Computed values

Calculations on the rubidium potassium platinum iodide RbKPtI6 (space group F-43m) with PBEsol yield a unit-cell parameter a of 11.10 Å, a theoretical density of 5.247 g/cm³, a mean nearest-neighbour distance of 2.948 Å, a shortest K–neighbor distance in the first coordination shell of 3.927 Å and a maximum first-shell K–neighbour separation r_max of 3.927 Å.